Compound  Space group  Method  Remark  Energy of mixing from CsNa2CuS2 and RbNa2CuS2 in the I4/mmm structure [meV/atom]
ordered Cs0.5Rb0.5Na2CuS2  Cmmm  DFT-HSE06  doubtful: it includes the strain energy of another functional's geometry  0.693